## amorphous InGaZnO4, O atom (bonded to 2 In, 1 Ga and 1 Zn; 3.59 Å from the defect) at interstitial H (charge -1; as H on metal; nearest metals In at 1.8 Å, In at 1.9 Å, Ga at 3.1 Å, Ga at 3.2 Å and Zn at 3.4 Å)
r2SCAN results
remark: not checked against measurements; a learned potential made the glass; usually not the lowest form at this charge; includes a lasting rearrangement of the glass; without the cell's charged background, about 0.2 eV higher per unit of positive charge; with the core hole its sign may differ
initial-state O 1s core-level shift (CLS) from the mean O binding energy in the defect-free film: 0.20 eV
change in the atom's initial-state O 1s binding energy on introducing the defect: -0.28 eV

## decomposition of surface-bound N$_2$ to 2 surface-bound nitrogen atoms on Rh(111) already carrying 6.0 N per nm², in-plane cell area 1.01 nm²
rev-vdW-DF2 results
remark: the layer has a lower arrangement that the search missed
N–N distance at the transition state (breaking bond): 1.84 Å
transition-state imaginary-mode wavenumber with immobile slab atoms, sign dropped: 523 cm⁻¹
net charge on the adsorbate at the saddle point (Bader partitioning): -0.96 e
zero-point energy correction to the forward activation energy: -0.07 eV

## beta-Si3N4 (P63/m), In on Si's site, charge -1, no free-carrier scattering, 1e20 defects/cm³, averaged over directions
HSE06 (partly with r2SCAN force constants) + T-matrix and Boltzmann transport results
remark: the same calculation in r2SCAN missed its lab check on dopants that give free carriers; the defect's scattering is probably a little low; may not be converged in the phonon mesh; this method makes the pure crystal's conductivity far too high
κ$_L$ (300 K, defect IFC perturbation only): 101 W m-1 K-1

## amorphous 3:1:1 indium-gallium-zinc oxide, O atom (bonded to 3 In and 1 Zn; 3.10 Å from the defect) at an O vacancy (charge 0; the missing O was bonded to 2 In, 1 Ga and 1 Zn; nearest metals In at 1.4 Å, Ga at 1.7 Å, Zn at 2.5 Å, In at 2.5 Å and In at 3.7 Å)
LAK on r2SCAN geometries results
remark: such values missed their lab check; a learned potential made the glass
¹⁷O QCC (C_Q): 2.21 MHz

## diamond cubic elemental silicon (Fd$\bar{3}$m), vanadium in an interstitial position, charge +1, spin 2, about D2d symmetry, nucleus: Si with 4 Si at 2.35 to 2.41 Å and 1 V at 2.74 Å, 2.74 Å from the atom with the most spin, mean of 4 alike
HSE06 results
remark: the ground state is unsure
spin density integrated over the atom's Voronoi cell: 0.076 electrons
s-projected spin magnetization within the atom's PAW sphere: -0.002 electrons
PAW-sphere p spin population of the atom: 0.013 electrons
d contribution to the site's PAW-sphere spin magnetisation: 0.005 electrons

## monoclinic gallia, Ag$_{\mathrm{Ga}}$ center, energetically preferred configuration in each charge state
HSE06 results
remark: not checked against measurements
(0/-) acceptor level above the valence band: 2.29 eV
rate of change with pressure of E$_T$ − E$_V$ for the (0/-1) level: 21 meV/GPa
linear pressure coefficient of E$_{CBM}$ − ε(0/-1): 26 meV/GPa

## amorphous 1:2:1 indium-gallium-zinc oxide, Ga atom (with a share of the trapped electrons; neighbours O at 1.90, 1.99, 2.00 and 2.20 Å; nearest metal Zn at 2.45 Å; 2.6 Å from the defect) at interstitial H (charge -1; as a hydroxyl; nearest metals Ga at 2.5 Å, Ga at 2.6 Å, Ga at 2.6 Å, Ga at 2.6 Å and In at 2.6 Å)
r2SCAN results
remark: not checked against measurements; a learned potential made the glass; metals trap two of the electrons, and in HSE06 such forms are almost never as stable as charge +1; without the cell's charged background, about 0.2 eV higher per unit of positive charge; with the core hole its sign may differ
initial-state Ga 1s core-level shift (CLS) from the mean Ga binding energy in the defect-free film: -0.34 eV
change in the atom's initial-state Ga 1s binding energy on introducing the defect: -0.23 eV

## orthorhombic iridium monosilicide (Pnma), off-stoichiometric, +0.2 at.% Ir
RPBE + dilute-defect thermodynamics results
remark: the same calculation in r2SCAN missed its lab check on diffusion in compounds; the perfect crystal would probably distort at 0 K; a lower path may exist; the crystal distorts easily, so it may depend on the cell; may not be converged with the cell's size
Q$_{eff}$ (Ir vacancy, ∥ c, 300 °C), formation plus migration: 5.36 eV
Q$_{eff}$ (Si vacancy, ∥ c, 300 °C), formation plus migration: 2.29 eV
apparent c-axis diffusion activation energy at 300 °C, Ir antisite–vacancy complex mechanism, formation plus migration: 1.89 eV
apparent c-axis diffusion activation energy at 300 °C, Si antisite–vacancy complex mechanism, formation plus migration: 10.15 eV
effective E$_a$ of diffusion by the divacancy mechanism at 300 °C, c direction, sum of formation and migration energies: 4.65 eV
Q$_{eff}$ (Ir interstitial, ∥ c, 300 °C), formation plus migration: 2.94 eV

## amorphous SiO$_2$ film surface with an areal OH density of 4.1/nm², reaction Ru(dmbd)(CO)3 → Ru(dmbd)(CO)2* + CO (Ru(dmbd)(CO)3 = tricarbonyl(2,3-dimethylbutadiene)ruthenium) at a full inhibitor layer of acetic acid (bound by AcOH + OH* → C2H3O2* + H2O; 3.4 per nm²), less one molecule per cell,, A = 1.45 nm² per cell
rev-vdW-DF2//r2SCAN+rVV10 results
remark: not checked against measurements; one patch of a glass that a learned potential made; the slab has a lower form
E$_{TS}$ relative to the separated reactants: 1.13 eV
transition-state energy relative to the adsorbed state: 1.78 eV
final-state energy with products adsorbed, relative to reactants at infinite separation: 1.09 eV
overall reaction energy, separated reactants to separated products: 1.27 eV

## aqueous cleavage of the Sn-O bond of Sn(OH)3-OZn(OH)(H2O)2 (a cluster model of an oxide of In, Ga, Zn or Sn, such as IGZO or ITO) by HCl, 3 more waters included explicitly, 1 mol dm⁻³ etchant with its components already associated, metal first takes up the new ligand
ωB97M-V/SMD//B3LYP-D4 results
remark: this method missed its lab check; includes the metal's uptake of water; the metal may hold too few waters; forms with a further bridge, which can be much lower, were left out
electronic complexation energy (reactant complex minus separated reactants): -198.8 kJ/mol
electronic energy change from the separated reactants to the first transition state (forming the Sn-Cl bond): -183.9 kJ/mol
electronic energy change from separated reactants to the intermediate in which the metal has gained a ligand other than water and the bond is still intact: -220.4 kJ/mol
ΔE(TS2, Sn–O cleavage) relative to separated reactants: -159.2 kJ/mol
electronic energy of the post-reaction complex with respect to the separated reactants: -168.6 kJ/mol

## gas-phase dissociative electron attachment e⁻ + SnMe3(OH) → SnMe2(OH) + CH3⁻
CCSD(T)//ωB97X-D3(BJ) results
remark: not checked against measurements
reaction threshold energy from thermochemistry at 0 K: 2.91 eV

## the reactant complex of the gas-phase reaction Al(CH3CH(CH3)O)(CH3)2 + Si(OCH3)(OSiH3)3 → Al(CH3O)(CH3)2 + Si(OSiH3)3(OCH(CH3)2), singlet; second reactant: a molecular model of a methoxy group; surface modeled: silica
PW6B95-D3(BJ)//ωB97X-D3(BJ) results
remark: not checked against measurements
H(298 K) − ΣH(free reactants, 298 K): -108.1 kJ/mol

## amorphous In-Ga-Zn oxide (In:Ga:Zn = 3:1:2), O atom (bonded to 3 In and 1 Zn; 3.41 Å from the defect) at interstitial H (charge +1; as a hydroxyl; nearest metals Zn at 2.4 Å, In at 2.5 Å, Ga at 2.6 Å, Ga at 2.9 Å and In at 2.9 Å)
r2SCAN results
remark: not checked against measurements; a learned potential made the glass; includes a lasting rearrangement of the glass; without the cell's charged background, about 0.2 eV higher per unit of positive charge; with the core hole its sign may differ
initial-state O 1s core-level shift (CLS) from the mean O binding energy in the defect-free film: 0.03 eV
change in the atom's initial-state O 1s binding energy on introducing the defect: 0.08 eV

## reaction SiFN(CH$_3$)$_2$* → N(CH$_3$)$_2$* + SiF* on Si-terminated PtSi(011) (axes b < a < c)
optB88-vdW//rev-vdW-DF2 results
remark: not checked against measurements
ΔE$_{rxn}$ (species adsorbed separately): 0.05 eV

## amorphous HfO2 with 6.7 OH per nm², Si atom (in C3H7Cl2Si; bonded to C and 2 Cl, and to O of the surface) of reacted Si(nPr)Cl3 (split into C3H7Cl2Si (on O) and Cl (on Hf)), coverage 0.84 per nm²
r2SCAN on r2SCAN+rVV10 geometries results
remark: one small patch, and a learned potential made the glass; other products may be lower
ground-state Bader charge of Si: 2.91 e
Bader charge of Si with the core hole (hole charge included): 2.35 e
change in adsorbate Bader electron population from the ground state to the core-hole state (overestimates electron transfer): 0.27

## amorphous Si4O5N2, reaction Si-N + NH3 → Si-NH2 + H-N of one molecule with one Si-N bond, at one 1.84 Å bond picked for a low transition state and for a low product, with the attacked Si bonded to 3 O and 1 N, and the leaving N to 3 Si at angles of 110° and 142° to the bond, before the molecule comes
r2SCAN+rVV10 results
remark: a learned potential made the glass
QTAIM charge of the attacked Si center: 3.19 e
partial charge (Bader) on the leaving N: -2.26 e

## the gas-phase reaction TaCl5(PH3) → TaCl5 + PH3
a collision-limit estimate on r2SCAN-D4//PBE0-D3(BJ) results
remark: not checked against measurements
log₁₀ of the upper-bound high-pressure-limit rate coefficient in s⁻¹ at 200 °C: 11.1
log₁₀ of the upper-bound high-pressure-limit rate coefficient in s⁻¹ at 300 °C: 12.2
log₁₀ of the upper-bound high-pressure-limit rate coefficient in s⁻¹ at 400 °C: 13.0

## an O vacancy in a stack of orthorhombic Hf0.5Zr0.5O2 between TiN(111) electrodes with 5.6 more O per nm², 1.5 Å from the electrode's outer plane at interface 1, at a site bonded to 2 Hf + 3 Ti, 6.3×10¹³ per cm²
HSE06 results
remark: one site in one model; the defect moves or rebonds away from this site; run without spin; only its sign was checked against measurements
change in n-type Schottky barrier height, ΔSBH_n (positive with rising EWF): 0.17 eV

## the reaction cyclo[C(CH(CH3)2)CH2CH2CH(CH3)CH2CH2]* → cyclo[C(CH(CH3)2)CH2CH2CH(CH3)CH2CH]* + H* on Ru(0001)
r2SCAN+rVV10//rev-vdW-DF2 results
remark: not checked against measurements
ΔE$_{rxn}$ (species adsorbed separately): -0.84 eV

## the gas-phase ion-pair formation e⁻ + CoBr → Co⁺ + Br⁻ + e⁻
PBE0-D3(BJ)//ωB97X-D3(BJ) results
remark: not checked against measurements; the double hybrid and the other functionals disagree
reaction threshold energy from thermochemistry at 0 K: 7.75 eV

## C14 ScRu$_2$, r2SCAN-optimized geometry
r2SCAN + SOC + Boltzmann transport with a constant mean free path results
remark: the same calculation in r2SCAN missed its lab check; so anisotropic that a polycrystal's value can lie far from the mean
apparent Hall density at T = 295 K based on the magnitude of the average R$_H$: 7.64 ×10²² cm⁻³
μ$_H$/λ at 295 K (mean free path λ in nm): 0.779 cm2/V·s

## amorphous In-Ga-Zn oxide (In:Ga:Zn = 2:2:1), Ga atom (bonded to 4 O at 1.82 to 1.94 Å), defect-free, quenched sample 1
r2SCAN results
remark: such values missed their lab check; a learned potential made the glass
⁷¹Ga NMR quadrupolar coupling parameter C_Q: 20.3 MHz
η$_Q$: 0.18

## aqueous cleavage of the Ge-N bond of Ge(OH)3-NHGeH3 (a cluster model of germanium oxynitride) by HF2⁻, extra explicit waters: 3, etchant: 1 M, mechanism: associative
LC-ωPBE-D3(BJ)/SMD//B3LYP-D4 results
remark: this method missed its lab check
G$_{rel}$ of the reactant complex (RC) at 25 °C, with the infinitely separated reactants set to zero: 17.7 kJ/mol
Gibbs energy of activation Δ‡G for TS1 measured from the isolated reactants (formation of the Ge-F bond, 25 °C): 29.2 kJ/mol
ΔG of the first intermediate (adduct) vs. separated reactants at 25 °C: -16.5 kJ/mol
free energy of the second transition state (formation of the Ge–F bond) relative to the isolated reactants at 25 °C: 12.3 kJ/mol
Gibbs free energy of the second intermediate (adduct) relative to the separated reactants at 25 °C: -13.6 kJ/mol
Gibbs free energy of TS3 (Ge-N bond cleavage) relative to the separated reactants at 25 °C: 23.2 kJ/mol

## gas-phase reaction Si(CH3)3(OCH3) + SiH3NHSiH3 → Si(CH3)3(N(SiH3)2) + CH3OH, second reactant: a molecular model of an imide bridge; surface modeled: silicon nitride
transition-state theory with Eckart tunneling on ωB97M-V//ωB97X-D3(BJ) results
remark: not checked against measurements
common logarithm of the limiting high-pressure reaction probability per collision at 100 °C: -29.3
common logarithm of the limiting high-pressure reaction probability per collision at 200 °C: -24.6
common logarithm of the limiting high-pressure reaction probability per collision at 300 °C: -21.5
common logarithm of the limiting high-pressure reaction probability per collision at 400 °C: -19.3